Calculated properties

At the PBE+D3(BJ) level, the (11-20) surface of HgZnTe2 (R3m, #160) (4.4-Å-thick slab) (remark: doubtful: it includes the strain energy of another functional's geometry) shows an E_surf of 0.29 J/m2. At the PBEsol+D3(BJ) level, the (11-20) surface of In5PAsSb3 (R3m) (6.7 Å film) (remark: doubtful: it includes the strain energy of another functional's geometry) shows an E_surf of 0.72 J/m2. According to SevenNet-l3i5 (machine-learned potential), the (001) surface of rock-salt BaO (Fm-3m) (13.7 Å film) has an E_surf of 0.32 J/m2. At the SevenNet-0 (machine-learned potential) level, the (001) surface of MoSi (P213, #198) (9.8-Å-thick slab) shows an E_surf of 1.68 J/m2. According to rigid-ion Morse (force field), the (001) surface of lime (calcium oxide) (14.5-Å-thick slab) has an E_surf of 0.81 J/m2. As measured, CaO (Fm-3m) has a mean surface energy of 1.31 J/m² (heat of solution). According to DFT (PBEsol), the (110) surface of Li3Cl2I (I4/mmm, #139) (13.7-Å-thick slab) has an E_surf of 0.04 J/m2. At the DFT (PBEsol) level, the (010) surface of TiIrSi2 (P21/m, #11) (6.0-Å-thick slab) shows an E_surf of 1.65 J/m2. According to DFT (r2SCAN), the (100) surface of Co2Al3 (C2/m, #12) (14.8-Å-thick slab) (remark: doubtful: it includes the strain energy of another functional's geometry) has an E_surf of 0.95 J/m2. At the DFT (PBEsol) level, the (10-10) surface of wurtzite zinc oxide (8.4-Å-thick slab) shows an E_surf of 1.00 J/m2. At the DFT (PBE) level, the (11-20) surface of GaAlSb2 (R3m, #160) (4.4-Å-thick slab) shows an E_surf of 0.41 J/m2. At the EAM (force field) level, the (10-10) surface of L11 PtCu (5.4-Å-thick slab) shows an E_surf of 2.59 J/m2. At the DFT (PBEsol) level, the (100) surface of scandium niobate (Pmn21, #31) (5.1-Å-thick slab) shows an E_surf of 0.96 J/m2. According to DFT-LDA, the (100) surface of In2AlSb3 (I-4m2, #119) (6.9-Å-thick slab) (remark: doubtful: it includes the strain energy of another functional's geometry) has an E_surf of 0.62 J/m2. According to PET-OMat-S (machine-learned potential), the (100) surface of LiYAlSi2 (Imm2) (4.0 Å film) has an E_surf of 0.88 J/m2. According to DFT (PBE), the (100) surface of Ga3P2As (I-4m2) (3.9 Å film) (remark: doubtful: it includes the strain energy of another functional's geometry) has an E_surf of 0.52 J/m2. According to rSCAN, the (11-20) surface of WAlN2 (P3m1, #156) (4.5-Å-thick slab) (remark: doubtful: it includes the strain energy of another functional's geometry) has an E_surf of 1.67 J/m2.